Calculated properties

Calculations on (tert-butyl)(dimethylamino)dimethylsilane adsorbed on amorphous HfO$_{2}$ film surface with an areal OH density of 6.7/nm² (supercell area of 1.19 nm²) with transition-state theory on r2SCAN+rVV10 (remark: not checked against measurements; one patch of a glass that a learned potential made) yield an Arrhenius parameter E$_{a}$ of molecular desorption at 250 °C of 1.08 eV, a base-10 logarithm of the Arrhenius A factor for non-dissociative desorption in s⁻¹ at 250 °C of 19.3, a lg(k$_{des}$/s⁻¹), molecular desorption, T = 150 °C of 6.5, a lg(k$_{des}$/s⁻¹), molecular desorption, T = 250 °C of 8.9, a lg(k$_{des}$/s⁻¹), molecular desorption, T = 350 °C of 10.6 and a lg(k$_{des}$/s⁻¹), molecular desorption, T = 450 °C of 11.8.
Calculations on acetic acid adsorbed on bare W(110) (1.13 nm² cell) with transition-state theory on rev-vdW-DF2//r2SCAN+rVV10 (remark: this method missed its lab check on desorption; the adsorbed molecule has a nearly broken bond) yield an Arrhenius parameter E$_{a}$ of molecular desorption at 250 °C of 1.78 eV, a lg(k$_{des}$/s⁻¹), molecular desorption, T = 150 °C of -2.4, a lg(k$_{des}$/s⁻¹), molecular desorption, T = 250 °C of 1.7, a lg(k$_{des}$/s⁻¹), molecular desorption, T = 350 °C of 4.5 and a lg(k$_{des}$/s⁻¹), molecular desorption, T = 450 °C of 6.4.
Calculations on bis(ethylcyclopentadienyl)ruthenium adsorbed on a full inhibitor layer of butylphosphonic acid (bound by BuPO3H2 + OH* → PC4H10O3* + H2O; 3.4 per nm²) on amorphous SiO$_{2}$ film surface with an areal OH density of 4.1/nm² (supercell area of 1.45 nm²) with transition-state theory on optB88-vdW//r2SCAN+rVV10 (remark: not checked against measurements; one patch of a glass that a learned potential made; the slab has a lower form; with estimated vibrations) yield an Arrhenius parameter E$_{a}$ of molecular desorption at 250 °C of 0.94 eV, a lg(k$_{des}$/s⁻¹), molecular desorption, T = 150 °C of 7.0, a lg(k$_{des}$/s⁻¹), molecular desorption, T = 250 °C of 9.2 and a lg(k$_{des}$/s⁻¹), molecular desorption, T = 350 °C of 10.6.
With transition-state theory on rev-vdW-DF2//r2SCAN+rVV10, we obtain for (cyclopentadienyl)tris(dimethylamido)hafnium adsorbed on a full inhibitor layer of HCOOH (bound by HCOOH → CHO2* + ½ H2; 6.7 per nm²), less one molecule per cell, on bare Cu(111) surface (supercell area of 1.48 nm²) (remark: not checked against measurements; the inhibitors move aside, over an unknown barrier; with estimated vibrations) an Arrhenius parameter E$_{a}$ of molecular desorption at 250 °C of 0.85 eV, a lg(k$_{des}$/s⁻¹), molecular desorption, T = 150 °C of 9.3, a lg(k$_{des}$/s⁻¹), molecular desorption, T = 250 °C of 11.3 and a lg(k$_{des}$/s⁻¹), molecular desorption, T = 350 °C of 12.6.
Calculations on 3-hexyne adsorbed on amorphous Al$_{2}$O$_{3}$ film surface with an areal OH density of 7.2/nm² (supercell area of 1.11 nm²) with transition-state theory on r2SCAN+rVV10 (remark: not checked against measurements; includes a surface proton's move; one patch of a glass that a learned potential made; the slab has a lower form) yield an Arrhenius parameter E$_{a}$ of molecular desorption at 250 °C of 0.72 eV, a base-10 logarithm of the Arrhenius A factor for non-dissociative desorption in s⁻¹ at 250 °C of 16.9, a lg(k$_{des}$/s⁻¹), molecular desorption, T = 150 °C of 8.3, a lg(k$_{des}$/s⁻¹), molecular desorption, T = 250 °C of 10.0, a lg(k$_{des}$/s⁻¹), molecular desorption, T = 350 °C of 11.1 and a lg(k$_{des}$/s⁻¹), molecular desorption, T = 450 °C of 11.8.
Calculations on tricarbonyl(trimethylenemethane)ruthenium adsorbed on a full inhibitor layer of bis(dimethylamino)dimethylsilane (bound by SiMe2(NMe2)2 → SiC4H12N* + C2H6N*; 1.1 per nm²) on pristine (100) surface of TiN (supercell area of 1.78 nm²) with transition-state theory on optB88-vdW//r2SCAN+rVV10 (remark: not checked against measurements; its electronic state is in doubt; with estimated vibrations) yield an Arrhenius parameter E$_{a}$ of molecular desorption at 250 °C of 0.83 eV, a lg(k$_{des}$/s⁻¹), molecular desorption, T = 150 °C of 7.5, a lg(k$_{des}$/s⁻¹), molecular desorption, T = 250 °C of 9.5 and a lg(k$_{des}$/s⁻¹), molecular desorption, T = 350 °C of 10.7.
With transition-state theory on HSE06-D3(BJ)//r2SCAN+rVV10, we obtain for MoCl5 adsorbed on amorphous Si$_{3}$N$_{4}$ with F and NH surface densities of 4.3 and 4.3 nm⁻², respectively (supercell area of 1.16 nm²) (remark: not checked against measurements; one patch of a glass that a learned potential made; the slab has a lower form) an Arrhenius parameter E$_{a}$ of molecular desorption at 250 °C of 1.05 eV, a lg(k$_{des}$/s⁻¹), molecular desorption, T = 150 °C of 5.1, a lg(k$_{des}$/s⁻¹), molecular desorption, T = 250 °C of 7.5, a lg(k$_{des}$/s⁻¹), molecular desorption, T = 350 °C of 9.1 and a lg(k$_{des}$/s⁻¹), molecular desorption, T = 450 °C of 10.3.
Calculations on tetrakis(dimethylamido)hafnium adsorbed on a full inhibitor layer of HCOOH (bound by HCOOH → CHO2* + ½ H2; 7.6 per nm²), less one molecule per cell, on bare Ru(0001) surface (supercell area of 1.57 nm²) with transition-state theory on r2SCAN+rVV10 (remark: not checked against measurements; with estimated vibrations) yield an Arrhenius parameter E$_{a}$ of molecular desorption at 250 °C of 0.84 eV, a base-10 logarithm of the Arrhenius A factor for non-dissociative desorption in s⁻¹ at 250 °C of 19.1, a lg(k$_{des}$/s⁻¹), molecular desorption, T = 150 °C of 9.0, a lg(k$_{des}$/s⁻¹), molecular desorption, T = 250 °C of 11.0 and a lg(k$_{des}$/s⁻¹), molecular desorption, T = 350 °C of 12.3.
Calculations on tetrakis(dimethylamido)titanium adsorbed on a full inhibitor layer of butanethiol (bound by BuSH + OH* → C4H9S* + H2O; 2.7 per nm²), less one molecule per cell, on amorphous TiO2 with 4.1 OH per nm² (1.46 nm² cell) with transition-state theory on rev-vdW-DF2//r2SCAN+rVV10 (remark: not checked against measurements; one patch of a glass that a learned potential made; with estimated vibrations) yield an Arrhenius parameter E$_{a}$ of molecular desorption at 250 °C of 1.29 eV, a lg(k$_{des}$/s⁻¹), molecular desorption, T = 150 °C of 5.3, a lg(k$_{des}$/s⁻¹), molecular desorption, T = 250 °C of 8.2 and a lg(k$_{des}$/s⁻¹), molecular desorption, T = 350 °C of 10.2.
With transition-state theory on r2SCAN+rVV10, we obtain for MoOCl4 adsorbed on a full inhibitor layer of acetic acid (bound by AcOH → C2H3O* + O* + ½ H2; 3.9 per nm²), less one molecule per cell, on bare Mo(110) surface (supercell area of 1.54 nm²) (remark: not checked against measurements; with estimated vibrations) an Arrhenius parameter E$_{a}$ of molecular desorption at 400 °C of 3.73 eV, a base-10 logarithm of the Arrhenius A factor for non-dissociative desorption in s⁻¹ at 400 °C of 17.6, a lg(k$_{des}$/s⁻¹), molecular desorption, T = 250 °C of -18.4, a lg(k$_{des}$/s⁻¹), molecular desorption, T = 400 °C of -10.4 and a lg(k$_{des}$/s⁻¹), molecular desorption, T = 550 °C of -5.3.
With transition-state theory on r2SCAN+rVV10, we obtain for tetrakis(dimethylamido)molybdenum adsorbed on amorphous Ta2O5 with 4.7 OH per nm² (1.27 nm² cell) (remark: not checked against measurements; one patch of a glass that a learned potential made; the slab has a lower form) an Arrhenius parameter E$_{a}$ of molecular desorption at 250 °C of 1.61 eV, a base-10 logarithm of the Arrhenius A factor for non-dissociative desorption in s⁻¹ at 250 °C of 24.5, a lg(k$_{des}$/s⁻¹), molecular desorption, T = 150 °C of 5.4, a lg(k$_{des}$/s⁻¹), molecular desorption, T = 250 °C of 9.1 and a lg(k$_{des}$/s⁻¹), molecular desorption, T = 350 °C of 11.5.